Ti₂CdC (R-3m, no. 166) by DFT-PBEsol => volume per atom 14.5 Å³/atom
NiRuAl3 (Cmmm), 1 + 1 superlattice by DFT-HSE06 => calculated band gap Eg 0.00 eV